compound; space group; case; functional; remark; result; experiment
BaAu2P4; I4/mmm; -; MACE-MPA-0 (machine-learned potential); without LO-TO splitting; highest-frequency Γ mode without LO–TO splitting 360 1/cm; -
zinc-blende SiGe; F-43m; +2.25% uniaxial strain along [110], other dimensions held; DD-r²SCANH; -; computed smallest direct gap 2.105 eV; -
C5Si3; Pm; -; MACE-MPA-0 (machine-learned potential); -; formation energy per atom 0.17 eV/atom; -
TiGeO4; C2/m; -; DFT-PBEsol; without LO-TO splitting; highest-frequency Γ mode without LO–TO splitting 792 1/cm; -
InBiS2; C2/m; -; DFT-r2SCAN; -; formation energy per atom -0.56 eV/atom; -
r-boron nitride; R3m; -3% strain applied along the [11-20] axis; HSE06+BSE; -; "binding energy of the lowest Q = 0 exciton 0.808 eV; lowest dipole-allowed exciton energy 5.265 eV; index of refraction n at a wavelength of 589 nm accounting for electron-hole attraction 2.193"; "unstrained BN (cubic (zincblende), F-43m): refractive index 2.117 (at 589 nm, 300 K); unstrained BN (hexagonal, P63/mmc): exciton binding energy 150 meV (approximate)"
FrAuSe; Cmcm; -; DFT-PBEsol; -; "transverse wave speed cT in a polycrystalline solid 0.802 km s⁻¹; elastic-constant Debye temperature TD 78.54 K"; -
Zn4SeS2Te; I-4; +2% equibiaxial strain in (100); DFT-HSE06; -; computed Eg 2.47 eV; -